Relaxed structures from a DFT study of SiH3 adsorbed on Ni-terminated δ-Ni2Si(100) (axes b < a < c) precovered with 22.9 Ni per nm²

They can include metastable forms and reference structures, such as a clean host or a free molecule. Learned potentials proposed many of the starting structures, and made any amorphous part.

A slab (H3Ni72Si25, net moment 8.6 μB), relaxed in rev-vdW-DF2 with the first 32 atoms held:
100
Lattice="10.2355 0 0 -0.551 10.2207 0 0 0 25" pbc="T T F"
Ni 0.311 1.679 6
Ni 7.85 4.234 6
Ni 5.154 6.789 6
Ni 2.457 9.344 6
Ni 4.737 0.949 6.646
Ni 2.041 3.504 6.646
Ni 9.58 6.059 6.646
Ni 6.883 8.614 6.646
Si 9.008 0.055 6.872
Si 6.311 2.61 6.872
Si 3.615 5.165 6.872
Si 0.918 7.72 6.872
Si 2.542 1.332 7.232
Si -0.155 3.887 7.232
Si 7.384 6.443 7.232
Si 4.687 8.998 7.232
Ni 8.507 2.226 7.459
Ni 5.81 4.782 7.459
Ni 3.114 7.337 7.459
Ni 0.417 9.892 7.459
Ni 6.777 0.401 8.104
Ni 4.081 2.956 8.104
Ni 1.384 5.511 8.104
Ni 8.923 8.067 8.104
Ni 0.762 2.154 8.508
Ni 8.3 4.709 8.508
Ni 5.604 7.264 8.508
Ni 2.907 9.819 8.508
Ni 9.268 0.329 9.154
Ni 6.571 2.884 9.154
Ni 3.874 5.439 9.154
Ni 1.178 7.994 9.154
Si 9.818 6.312 9.333
Si 4.983 1.209 9.373
Si 2.284 3.759 9.368
Si 7.126 8.871 9.368
Si 8.766 2.495 9.748
Si 3.371 7.612 9.742
Si 0.677 10.164 9.745
Si 6.065 5.054 9.751
Ni 2.791 1.593 10.03
Ni 0.091 4.142 10.027
Ni 7.623 6.7 10.03
Ni 4.936 9.261 10.027
Ni 1.832 5.976 10.534
Ni 9.362 8.538 10.532
Ni 7.217 0.874 10.553
Ni 4.528 3.42 10.552
Ni 0.349 1.7 10.977
Ni 7.88 4.26 10.97
Ni 5.168 6.832 10.977
Ni 2.488 9.372 10.976
Ni 9.564 6.044 11.598
Ni 4.725 0.937 11.659
Ni 2.018 3.491 11.65
Ni 6.872 8.589 11.65
Si 0.912 7.713 11.845
Si 9.011 0.052 11.872
Si 6.316 2.615 11.905
Si 3.611 5.169 11.873
Ni 8.551 2.26 12.309
Ni 5.846 4.832 12.299
Ni 3.141 7.377 12.35
Ni 0.46 9.926 12.34
Si 2.594 1.395 12.461
Si -0.102 3.969 12.497
Si 7.468 6.504 12.51
Si 4.744 9.049 12.451
Ni 6.882 0.502 12.971
Ni 4.182 3.072 12.971
Ni 1.501 5.622 12.962
Ni 9.033 8.196 12.961
Ni 0.561 1.955 13.502
Ni 8.07 4.465 13.487
Ni 5.415 7.052 13.502
Ni 2.722 9.624 13.496
Ni 9.188 0.212 14.124
Ni 3.76 5.356 14.125
Ni 9.679 6.169 14.102
Ni 1.085 7.894 14.073
Ni 6.469 2.773 14.168
Ni 4.878 1.1 14.299
Ni 2.164 3.661 14.264
Ni 7.038 8.741 14.264
Ni 2.684 1.498 14.766
Ni 8.672 2.38 14.781
Ni -0.023 4.038 14.825
Ni 5.953 4.952 14.772
Ni 7.524 6.579 14.838
Ni 3.276 7.522 14.808
Ni 4.848 9.15 14.755
Ni 0.591 10.062 14.8
Ni 7.071 0.661 15.291
Ni 4.326 3.264 15.293
Ni 1.654 5.811 15.372
Ni 9.208 8.354 15.373
Si -0.311 6.423 16.312
H 1.313 6.355 16.819
H 9.77 8.041 16.819
H 9.292 5.755 17.488

A slab (H3Ni72Si25, net moment 8.8 μB), relaxed in rev-vdW-DF2 with the first 32 atoms held:
100
Lattice="10.2355 0 0 -0.551 10.2207 0 0 0 25" pbc="T T F"
Ni 0.311 1.679 6
Ni 7.85 4.234 6
Ni 5.154 6.789 6
Ni 2.457 9.344 6
Ni 4.737 0.949 6.646
Ni 2.041 3.504 6.646
Ni 9.58 6.059 6.646
Ni 6.883 8.614 6.646
Si 9.008 0.055 6.872
Si 6.311 2.61 6.872
Si 3.615 5.165 6.872
Si 0.918 7.72 6.872
Si 2.542 1.332 7.232
Si -0.155 3.887 7.232
Si 7.384 6.443 7.232
Si 4.687 8.998 7.232
Ni 8.507 2.226 7.459
Ni 5.81 4.782 7.459
Ni 3.114 7.337 7.459
Ni 0.417 9.892 7.459
Ni 6.777 0.401 8.104
Ni 4.081 2.956 8.104
Ni 1.384 5.511 8.104
Ni 8.923 8.067 8.104
Ni 0.762 2.154 8.508
Ni 8.3 4.709 8.508
Ni 5.604 7.264 8.508
Ni 2.907 9.819 8.508
Ni 9.268 0.329 9.154
Ni 6.571 2.884 9.154
Ni 3.874 5.439 9.154
Ni 1.178 7.994 9.154
Si 4.984 1.21 9.379
Si 2.283 3.757 9.363
Si 9.816 6.309 9.363
Si 7.123 8.87 9.363
Si 8.765 2.492 9.749
Si 6.061 5.054 9.749
Si 3.373 7.611 9.742
Si 0.677 10.166 9.742
Ni 2.792 1.595 10.028
Ni 0.087 4.137 10.036
Ni 7.621 6.697 10.036
Ni 4.937 9.262 10.027
Ni 1.845 5.95 10.525
Ni 9.336 8.55 10.525
Ni 7.22 0.872 10.56
Ni 4.527 3.424 10.56
Ni 0.352 1.695 10.986
Ni 7.869 4.254 10.97
Ni 5.168 6.831 10.986
Ni 2.499 9.389 10.971
Ni 2.031 3.495 11.648
Ni 9.55 6.027 11.635
Ni 6.875 8.604 11.648
Ni 4.732 0.943 11.668
Si 0.908 7.71 11.716
Si 9.018 0.056 11.902
Si 6.317 2.616 11.912
Si 3.616 5.175 11.902
Ni 8.551 2.261 12.311
Ni 5.842 4.827 12.311
Ni 3.123 7.383 12.337
Ni 0.463 9.904 12.337
Si 2.589 1.398 12.452
Si -0.095 3.941 12.487
Si 7.434 6.505 12.488
Si 4.75 9.048 12.452
Ni 1.484 5.619 12.949
Ni 9.025 8.172 12.949
Ni 6.893 0.506 12.985
Ni 4.179 3.077 12.985
Ni 0.569 1.921 13.514
Ni 8.082 4.479 13.491
Ni 5.382 7.059 13.514
Ni 2.747 9.65 13.475
Ni 1.091 7.903 13.934
Ni 9.219 0.179 14.157
Ni 6.474 2.782 14.174
Ni 3.728 5.382 14.157
Ni 9.688 6.174 14.177
Ni 4.89 1.11 14.318
Ni 2.155 3.666 14.269
Ni 7.038 8.737 14.269
Ni 2.686 1.498 14.759
Ni 8.672 2.358 14.772
Ni -0.035 4.023 14.789
Ni 5.933 4.954 14.771
Ni 7.513 6.569 14.79
Ni 3.217 7.573 14.849
Ni 4.846 9.151 14.759
Ni 0.647 10.008 14.849
Ni 7.076 0.652 15.304
Ni 4.316 3.269 15.304
Ni 1.579 5.828 15.353
Ni 9.228 8.278 15.353
Si 1.053 7.863 16.259
H 1.19 6.238 16.82
H 9.659 7.912 16.821
H 1.651 8.494 17.477

A slab (H3Ni72Si25, net moment 8.3 μB), relaxed in rev-vdW-DF2 with the first 32 atoms held:
100
Lattice="10.2355 0 0 -0.551 10.2207 0 0 0 25" pbc="T T F"
Ni 0.311 1.679 6
Ni 7.85 4.234 6
Ni 5.154 6.789 6
Ni 2.457 9.344 6
Ni 4.737 0.949 6.646
Ni 2.041 3.504 6.646
Ni 9.58 6.059 6.646
Ni 6.883 8.614 6.646
Si 9.008 0.055 6.872
Si 6.311 2.61 6.872
Si 3.615 5.165 6.872
Si 0.918 7.72 6.872
Si 2.542 1.332 7.232
Si -0.155 3.887 7.232
Si 7.384 6.443 7.232
Si 4.687 8.998 7.232
Ni 8.507 2.226 7.459
Ni 5.81 4.782 7.459
Ni 3.114 7.337 7.459
Ni 0.417 9.892 7.459
Ni 6.777 0.401 8.104
Ni 4.081 2.956 8.104
Ni 1.384 5.511 8.104
Ni 8.923 8.067 8.104
Ni 0.762 2.154 8.508
Ni 8.3 4.709 8.508
Ni 5.604 7.264 8.508
Ni 2.907 9.819 8.508
Ni 9.268 0.329 9.154
Ni 6.571 2.884 9.154
Ni 3.874 5.439 9.154
Ni 1.178 7.994 9.154
Si 9.815 6.316 9.346
Si 4.98 1.205 9.364
Si 2.283 3.749 9.372
Si 7.132 8.873 9.373
Si 8.761 2.497 9.742
Si 3.375 7.62 9.718
Si 6.066 5.056 9.752
Si 0.681 10.157 9.755
Ni 2.785 1.576 10.049
Ni 0.092 4.147 10.019
Ni 7.628 6.703 10.034
Ni 4.944 9.269 10.016
Ni 4.544 3.377 10.543
Ni 1.793 6.018 10.534
Ni 7.223 0.876 10.564
Ni 9.373 8.536 10.55
Ni 0.332 1.714 10.97
Ni 7.879 4.261 10.981
Ni 5.164 6.865 10.969
Ni 2.518 9.336 11.002
Ni 9.576 6.062 11.625
Ni 4.736 0.944 11.656
Ni 2.025 3.469 11.658
Si 3.6 5.17 11.652
Ni 6.889 8.606 11.661
Si 9.021 0.062 11.887
Si 6.321 2.623 11.92
Si 0.941 7.727 11.912
Ni 8.541 2.254 12.334
Ni 5.816 4.844 12.291
Ni 0.478 9.944 12.302
Si -0.12 3.943 12.433
Si 4.735 9.052 12.419
Si 2.627 1.388 12.505
Si 7.465 6.501 12.47
Ni 3.156 7.344 12.463
Ni 1.47 5.594 12.95
Ni 6.874 0.502 12.987
Ni 4.199 3.067 12.995
Ni 9.058 8.198 12.964
Ni 0.581 1.954 13.491
Ni 8.071 4.496 13.494
Ni 5.465 7.1 13.469
Ni 2.744 9.595 13.542
Ni 3.798 5.359 13.856
Ni 9.205 0.233 14.148
Ni 6.462 2.8 14.172
Ni 9.7 6.209 14.198
Ni 1.171 7.848 14.159
Ni 4.874 1.114 14.313
Ni 2.183 3.665 14.279
Ni 7.07 8.773 14.311
Ni -0.047 4.031 14.729
Ni 4.859 9.155 14.73
Ni 2.69 1.498 14.801
Ni 8.658 2.387 14.794
Ni 5.935 5.002 14.767
Ni 7.541 6.598 14.783
Ni 0.618 10.039 14.763
Ni 3.389 7.396 15.05
Ni 7.046 0.691 15.306
Ni 9.259 8.329 15.288
Ni 4.356 3.306 15.413
Ni 1.506 5.761 15.374
Si 3.543 5.295 16.084
H 4.064 6.796 16.494
H 2.05 5.362 16.841
H 4.159 4.043 16.923
